compound	theory	remark	result
pseudomorphic Fe/Au(100)	r2SCAN+rVV10	this method missed its lab check on wetting	energy per atom to add monolayer 1 from the unstrained bulk metal (negative if it wets) 0.95 eV; energy per atom to add monolayer 2 from the unstrained bulk metal -0.10 eV; energy per atom to add monolayer 3 from the unstrained bulk metal -0.02 eV; change in surface energy from the first monolayer, against the bulk metal 1.82 J/m²; binding energy per atom of the first monolayer against free atoms (positive if bound) 3.93 eV; energy per atom to bury the first monolayer under the substrate's top layer -0.83 eV
pseudomorphic Al on 1L-WSe2	r2SCAN+rVV10	this method missed its lab check on wetting	energy per atom to add monolayer 1 from the unstrained bulk metal (negative if it wets) 1.38 eV; energy per atom to add monolayer 2 from the unstrained bulk metal 0.39 eV; energy per atom to add monolayer 3 from the unstrained bulk metal 0.26 eV; change in surface energy from the first monolayer, against the bulk metal 2.34 J/m²; binding energy per atom of the first monolayer against free atoms (positive if bound) 2.36 eV
pseudomorphic Ag/Ir(110)	r2SCAN+rVV10	this method missed its lab check on wetting	energy per atom to add monolayer 1 from the unstrained bulk metal (negative if it wets) -0.61 eV; energy per atom to add monolayer 2 from the unstrained bulk metal -0.04 eV; energy per atom to add monolayer 3 from the unstrained bulk metal 0.00 eV; change in surface energy from the first monolayer, against the bulk metal -0.94 J/m²; binding energy per atom of the first monolayer against free atoms (positive if bound) 3.78 eV; energy per atom to bury the first monolayer under the substrate's top layer 1.98 eV
pseudomorphic Os on Au(100)	RPBE	the same calculation in r2SCAN+rVV10 missed its lab check on wetting	energy per atom to add monolayer 1 from the unstrained bulk metal (negative if it wets) 2.95 eV; energy per atom to add monolayer 2 from the unstrained bulk metal -0.73 eV; energy per atom to add monolayer 3 from the unstrained bulk metal 1.15 eV; change in surface energy from the first monolayer, against the bulk metal 5.36 J/m²; binding energy per atom of the first monolayer against free atoms (positive if bound) 4.65 eV; energy per atom to bury the first monolayer under the substrate's top layer -0.98 eV
pseudomorphic Mo on bare TaC(100)	RPBE	the same calculation in r2SCAN+rVV10 missed its lab check on wetting	energy per atom to add monolayer 1 from the unstrained bulk metal (negative if it wets) 1.31 eV; energy per atom to add monolayer 2 from the unstrained bulk metal -0.37 eV; energy per atom to add monolayer 3 from the unstrained bulk metal 0.22 eV; change in surface energy from the first monolayer, against the bulk metal 2.12 J/m²; binding energy per atom of the first monolayer against free atoms (positive if bound) 4.34 eV
pseudomorphic Zn/Nb(100)	DFT-PBEsol	the same calculation in r2SCAN+rVV10 missed its lab check on wetting	energy per atom to add monolayer 1 from the unstrained bulk metal (negative if it wets) -0.76 eV; energy per atom to add monolayer 2 from the unstrained bulk metal -0.02 eV; energy per atom to add monolayer 3 from the unstrained bulk metal 0.01 eV; change in surface energy from the first monolayer, against the bulk metal -1.13 J/m²; binding energy per atom of the first monolayer against free atoms (positive if bound) 2.34 eV; energy per atom to bury the first monolayer under the substrate's top layer 1.20 eV
pseudomorphic Re/Au(100)	RPBE	the same calculation in r2SCAN+rVV10 missed its lab check on wetting	energy per atom to add monolayer 1 from the unstrained bulk metal (negative if it wets) 2.82 eV; energy per atom to add monolayer 2 from the unstrained bulk metal -1.03 eV; energy per atom to add monolayer 3 from the unstrained bulk metal 0.90 eV; change in surface energy from the first monolayer, against the bulk metal 5.13 J/m²; binding energy per atom of the first monolayer against free atoms (positive if bound) 4.22 eV; energy per atom to bury the first monolayer under the substrate's top layer -1.23 eV
pseudomorphic Zn/Cu(100)	rev-vdW-DF2	the same calculation in r2SCAN+rVV10 missed its lab check on wetting	energy per atom to add monolayer 1 from the unstrained bulk metal (negative if it wets) -0.33 eV; energy per atom to add monolayer 2 from the unstrained bulk metal 0.04 eV; energy per atom to add monolayer 3 from the unstrained bulk metal 0.07 eV; change in surface energy from the first monolayer, against the bulk metal -0.80 J/m²; binding energy per atom of the first monolayer against free atoms (positive if bound) 1.43 eV; energy per atom to bury the first monolayer under the substrate's top layer 0.21 eV
pseudomorphic Rh on TiN(111) with 1 ML O in place of the next N layer	rev-vdW-DF2	the same calculation in r2SCAN+rVV10 missed its lab check on wetting; an idealized termination	energy per atom to add monolayer 1 from the unstrained bulk metal (negative if it wets) 2.09 eV; energy per atom to add monolayer 2 from the unstrained bulk metal 0.13 eV; energy per atom to add monolayer 3 from the unstrained bulk metal 0.28 eV; change in surface energy from the first monolayer, against the bulk metal 4.34 J/m²; binding energy per atom of the first monolayer against free atoms (positive if bound) 4.02 eV
Mg grown pseudomorphically on clean TiN(111) with Ti termination	r2SCAN+rVV10	this method missed its lab check on wetting; the slab's magnetism may be an artefact	energy per atom to add monolayer 1 from the unstrained bulk metal (negative if it wets) -0.62 eV; energy per atom to add monolayer 2 from the unstrained bulk metal -0.05 eV; energy per atom to add monolayer 3 from the unstrained bulk metal 0.01 eV; change in surface energy from the first monolayer, against the bulk metal -1.30 J/m²; binding energy per atom of the first monolayer against free atoms (positive if bound) 2.44 eV
pseudomorphic Ir on V(110)	rev-vdW-DF2	the same calculation in r2SCAN+rVV10 missed its lab check on wetting	energy per atom to add monolayer 1 from the unstrained bulk metal (negative if it wets) -0.58 eV; energy per atom to add monolayer 2 from the unstrained bulk metal 0.64 eV; energy per atom to add monolayer 3 from the unstrained bulk metal 0.45 eV; change in surface energy from the first monolayer, against the bulk metal -1.47 J/m²; binding energy per atom of the first monolayer against free atoms (positive if bound) 8.29 eV; energy per atom to bury the first monolayer under the substrate's top layer 0.38 eV
pseudomorphic Co on clean TiN(100)	rev-vdW-DF2	the same calculation in r2SCAN+rVV10 missed its lab check on wetting	energy per atom to add monolayer 1 from the unstrained bulk metal (negative if it wets) 1.43 eV; energy per atom to add monolayer 2 from the unstrained bulk metal -0.28 eV; energy per atom to add monolayer 3 from the unstrained bulk metal 0.15 eV; change in surface energy from the first monolayer, against the bulk metal 2.57 J/m²; binding energy per atom of the first monolayer against free atoms (positive if bound) 3.74 eV
pseudomorphic Pt/Al(111)	rev-vdW-DF2	the same calculation in r2SCAN+rVV10 missed its lab check on wetting	energy per atom to add monolayer 1 from the unstrained bulk metal (negative if it wets) -0.80 eV; energy per atom to add monolayer 2 from the unstrained bulk metal 0.22 eV; energy per atom to add monolayer 3 from the unstrained bulk metal 0.17 eV; change in surface energy from the first monolayer, against the bulk metal -1.81 J/m²; energy per atom to bury the first monolayer under the substrate's top layer -0.57 eV
pseudomorphic Ti/W(100)	RPBE	the same calculation in r2SCAN+rVV10 missed its lab check on wetting	energy per atom to add monolayer 1 from the unstrained bulk metal (negative if it wets) -1.51 eV; energy per atom to add monolayer 2 from the unstrained bulk metal 0.03 eV; energy per atom to add monolayer 3 from the unstrained bulk metal 0.13 eV; change in surface energy from the first monolayer, against the bulk metal -2.37 J/m²; binding energy per atom of the first monolayer against free atoms (positive if bound) 6.33 eV; energy per atom to bury the first monolayer under the substrate's top layer 1.47 eV
pseudomorphic Ti/Ir(110)	RPBE	the same calculation in r2SCAN+rVV10 missed its lab check on wetting	energy per atom to add monolayer 1 from the unstrained bulk metal (negative if it wets) -1.71 eV; energy per atom to add monolayer 2 from the unstrained bulk metal 0.36 eV; energy per atom to add monolayer 3 from the unstrained bulk metal -0.04 eV; change in surface energy from the first monolayer, against the bulk metal -2.56 J/m²; binding energy per atom of the first monolayer against free atoms (positive if bound) 6.52 eV; energy per atom to bury the first monolayer under the substrate's top layer -0.36 eV
pseudomorphic Ir/Ta(100)	DFT-PBEsol	the same calculation in r2SCAN+rVV10 missed its lab check on wetting	energy per atom to add monolayer 1 from the unstrained bulk metal (negative if it wets) -1.19 eV; energy per atom to add monolayer 2 from the unstrained bulk metal 1.01 eV; energy per atom to add monolayer 3 from the unstrained bulk metal 0.43 eV; change in surface energy from the first monolayer, against the bulk metal -1.77 J/m²; binding energy per atom of the first monolayer against free atoms (positive if bound) 9.57 eV; energy per atom to bury the first monolayer under the substrate's top layer 0.47 eV